First-principles data

At the PBEsol level, La2Pd2ZnSn (Pc) ((100) in-plane biaxial strain of +2.4%, no out-of-plane cell relaxation) shows a density of states within about 0.4 eV of the Fermi energy of 0.702 states/eV per atom, an energy difference ΔE with respect to the unstrained lattice of 12.27 meV atom⁻¹ and an average in-plane normal stress (+ tensile, − compressive) of 3.351 GPa.

At the WC level, CoCdZn4O6 (R3) (remark: doubtful) shows a density of states within about 0.4 eV of the Fermi energy of 0.161 states/eV per atom and a DOS spin polarization near EF of -82.68 %.

According to PBEsol, Hf2ZrCN2 (C2/m) (atomic ordering with C2/m symmetry) has a density of states within about 0.4 eV of the Fermi energy of 0.246 states/eV per atom and a ΔE relative to the Imm2 configuration of 0.365 meV atom⁻¹.

At the PBE level, MoFe2Al (I4/mmm) shows a density of states within about 0.4 eV of the Fermi energy of 0.661 states/eV per atom and a highest spin moment of any atom of 1.227 Bohr magnetons.